Simulation summary

Crystal	System	Functional	Remark	log10(k/s⁻¹) from the adsorbed state at 250 °C
amorphous Al2O3 with 7.2×10¹⁴ OH/cm²	reaction Hf(OtBu)4 → Hf(OtBu)3* + OtBu* (Hf(OtBu)4 = tetrakis(tert-butoxo)hafnium), surface cell area 2.22 nm², p = 10 Pa	transition-state theory on rev-vdW-DF2//r²SCAN+rVV10	this method missed its lab check on sticking probabilities; includes a surface proton's move; one patch of a glass that a learned potential made; the saddle may be that of another motion; the slab has a lower form; with estimated vibrations	5.5